Simulation summary

Task: estimate the r2SCAN+rVV10 result for an isolated slab with 6 metal-atom layers built from bulk ferroelectric Pca21 HfO2 in the (100) orientation (polar axis along c, each face with 1 extra O in peroxide form per 25 Å² surface cell) (remark: not checked against measurements).
Answer: effective coordination number (ECoN) of cation layer 1, counted from the surface (average of the two surfaces) 5.9, effective coordination number (ECoN) of cation layer 2, counted from the surface (average of the two surfaces) 6.4 and effective coordination number (ECoN) of cation layer 3, counted from the surface (average of the two surfaces) 6.6